Simulation summary

| Formula | Case | Method | E_def(sheet) [eV] |
|---|---|---|---|
| single yttrium adatom on suspended monolayer NbS₂ (1H polytype) without defects | at the transition state for crossing the sheet | rev-vdW-DF2 | 6.42 |